{"formula": "Cd2SnO4", "sg": "C2/m", "case": "(010) surface, 8.2 Å film", "xc": "r²SCAN", "E_vac − E_VBM [eV]": 6.01}
{"formula": "Co₃Pd", "sg": "I4/mmm", "case": "copper-for-cobalt substitution (site 2 of 2), doped with 4.17% copper", "xc": "r²SCAN", "unit-cell parameter a [Å]": 3.663, "lattice constant c [Å]": 7.177, "doped-site bond distance d_avg, averaged over the 12 nearest neighbours [Å]": 2.600, "volumetric strain based on volume per atom [%]": 0.132}
{"formula": "Hf₂SnS₄Se₂", "sg": "P3m1", "case": "arsenic-for-sulfur substitution (site 4 of 4), on 1 of 16 sublattice sites", "xc": "r2SCAN+D3(BJ)", "substitution energy [eV]": 2.95}
{"formula": "Co₄Ni₅", "sg": "I4/mmm", "case": "(001) facet, 5.2 Å slab", "xc": "r2SCAN+rVV10", "work function [eV]": 4.75}
{"formula": "Cd2Ge2As3P", "sg": "C2", "xc": "r²SCAN", "hole conductivity effective mass (directional harmonic mean) [mₑ]": 0.069, "median photon energy hν for optical transitions [eV]": 3.380, "enthalpy of mixing ΔH_mix from the I-42d end members CdGeP₂ and CdGeAs₂ [meV/atom]": 2.655}
{"formula": "FeCo₃Al₂", "sg": "P4/mmm", "case": "copper-for-cobalt substitution (8-fold site), on 1 of 12 sublattice sites", "xc": "HSEsol", "largest local magnetic moment (spin contribution) [μ_B]": 3.246}
{"formula": "Ba₆Mg₂In", "sg": "Fmmm", "xc": "vdW-DF", "remark": "doubtful: it includes the strain energy of another functional's geometry", "formation energy [eV atom⁻¹]": -0.16}
{"formula": "Sr₄Nb₃SbO₁₄", "sg": "Cm", "xc": "LAK", "remark": "doubtful: it includes the strain energy of another functional's geometry", "formation energy [eV atom⁻¹]": -2.97}
{"formula": "Ta₂NbAl₂", "sg": "P4/mbm", "case": "(101) facet, 12.4 Å slab", "xc": "r²SCAN", "average nearest-neighbor distance [Å]": 2.626, "height difference between the highest and lowest nuclei in the film [Å]": 11.39, "minimum atomic pair distance r_min [Å]": 2.508}
{"formula": "eta2-AlCu", "case": "mercury-for-aluminum substitution (next to 3 Al and 8 Cu), doped with 20% mercury", "xc": "BLYP", "mean density of states in a window of roughly ±0.4 eV centred on E_F [states/eV per atom]": 0.241}
{"formula": "Fe2Co", "sg": "P-3m1", "xc": "PBEsol+SOC", "net magnetization [Bohr magnetons per atom]": 2.27}
{"formula": "LaHfCo₁₀", "sg": "Pmmm", "case": "neutral cobalt vacancy (site 2 of 5), pure-element reservoirs, 24-atom supercell", "xc": "GGA-PBEsol", "defect formation energy [eV]": 1.57}
{"formula": "NbPtSi", "sg": "Pnma", "case": "(001) facet, 11.0 Å slab", "xc": "GGA-PBEsol", "work function [eV]": 4.51}
{"formula": "Cs₂TlCl₅", "sg": "I4mm", "xc": "HSE", "formation energy [eV atom⁻¹]": -1.50}
{"formula": "CsCl-type ScZn", "case": "(110) facet, 4.7 Å slab", "xc": "HSE", "calculated band gap E_g [eV]": 0.00}
{"formula": "TlNiGaF₆", "sg": "P312", "xc": "HISS", "largest local magnetic moment (spin contribution) [μ_B]": 1.819}
{"formula": "InAl₃BAs₅", "sg": "R3m", "case": "(11-20) facet, 7.9 Å slab", "xc": "HISS", "E_vac − E_VBM [eV]": 5.78}
{"formula": "SrAc₂S₂H₄", "sg": "I4/mmm", "case": "(100) facet, 8.3 Å slab", "xc": "HSE", "calculated minimum direct energy gap [eV]": 2.424}
{"formula": "In2SeS", "sg": "P2/m", "case": "(100) surface, 9.3 Å film", "xc": "r²SCAN", "remark": "doubtful: it includes the strain energy of another functional's geometry", "surface energy σ [J/m^2]": 0.49}
{"formula": "Ta₂Pt", "sg": "I4/mcm", "xc": "PET-MAD-S 1.6 (machine-learned potential)", "formation energy [eV atom⁻¹]": -0.45}
{"formula": "A15 V₃Pd", "case": "indium-for-vanadium substitution, on 1 of 24 sublattice sites", "xc": "optB88-vdW", "mean density of states in a window of roughly ±0.4 eV centred on E_F [states/eV per atom]": 1.271}
{"formula": "Sr2MgGa3Al4", "sg": "C222", "case": "Li substituting for Ga (5-fold site), 1 in 9", "xc": "GGA-PBEsol", "substitution energy [eV]": 0.76}
{"formula": "Al₅SiAs₂Sb₄", "sg": "Cm", "case": "distant pair", "xc": "r2SCAN+rVV10", "remark": "doubtful: it includes the strain energy of another functional's geometry", "E(pair) − E(isolated defects) [eV]": -0.086}
{"formula": "LaCuAlSi2", "sg": "I-4m2", "xc": "SG4", "mean density of states in a window of roughly ±0.4 eV centred on E_F [states/eV per atom]": 0.413}